Simulation summary

[r2SCAN meta-GGA] Ga2Ag2ZrSr(100) surface in Imm2, thickness t = 8.6 Å: work function = 3.47 eV
[r2SCAN meta-GGA] ThCd3 in P63/mmc, (0001) surface, 4.9 Å film: mean distance to the nearest neighbour = 3.065 Å, distance between the film's outermost nuclei = 2.985 Å, shortest distance between two atoms = 3.028 Å
[optB88-vdW] YTi3O6 in R3 (remark: doubtful: it includes the strain energy of another functional's geometry): formation energy = -3.45 eV per atom
[DFT (PBE)] Ti2NbAlC2 in P3m1, Mo substituting for Nb (6-fold site), 1 in 8: density of states within about 0.4 eV of the Fermi level = 0.329 states/eV per atom
[DFT (PBEsol)] Y2La in P-6m2: theoretical band gap = 0.00 eV
[DFT (PBE)] germanium monosulfide (GeS), As_S defect in a sheet, substituted fraction x = 1/16: work function = 4.68 eV
[DFT (PBEsol)] luzonite Al0.25Ga0.75As: formation energy = -0.34 eV per atom
[DFT-LDA] WMoSTe3 in Pm (remark: doubtful: it includes the strain energy of another functional's geometry): formation energy = -0.35 eV per atom